DFT results

gas-phase ScCl3⁺ production via e⁻ + ScCl3(PH3) → ScCl3⁺ + PH3 + 2e⁻ / ωB97M-V//ωB97X-D3(BJ) (remark: not checked against measurements) / thermodynamic threshold (T = 0 K): 11.80 eV
the gas-phase dissociative ionization e⁻ + GaMe2(NH3) → GaMe2⁺ + NH3 + 2 e⁻ / PBE0-D3(BJ)//ωB97X-D3(BJ) (remark: not checked against measurements) / thermodynamic threshold (T = 0 K): 6.47 eV
the gas-phase dissociative electron attachment e⁻ + SiHMe2Cl → SiMe2Cl + H⁻ / r2SCAN-D4//ωB97X-D3(BJ) (remark: not checked against measurements) / thermodynamic threshold (T = 0 K): 3.09 eV
gas-phase ion-pair formation e⁻ + Sb(SiMe3)3 → Sb(SiMe3)2⁻ + SiMe3⁺ + e⁻ / PBE0-D3(BJ)//ωB97X-D3(BJ) (remark: not checked against measurements) / thermodynamic threshold (T = 0 K): 7.30 eV
gas-phase dissociative ionization e⁻ + AlMe3(PH3) → AlMe3 + PH3⁺ + 2 e⁻ / r2SCAN-D4//ωB97X-D3(BJ) (remark: not checked against measurements) / thermodynamic threshold (T = 0 K): 10.12 eV
gas-phase dissociative electron attachment e⁻ + OtBu → tBu + O⁻, parent molecule: tert-butoxyl radical / r2SCAN-D4//ωB97X-D3(BJ) (remark: not checked against measurements) / thermodynamic threshold (T = 0 K): 2.41 eV
the gas-phase dissociative ionization e⁻ + WF5(SMe) → WF4(SMe) + F⁺ + 2 e⁻ / ωB97M-V//ωB97X-D3(BJ) (remark: not checked against measurements) / thermodynamic threshold (T = 0 K): 21.46 eV
gas-phase dissociative ionization e⁻ + P(NMe2) → P⁺ + NMe2 + 2 e⁻ / PBE0-D3(BJ)//ωB97X-D3(BJ) (remark: not checked against measurements) / thermodynamic threshold (T = 0 K): 13.32 eV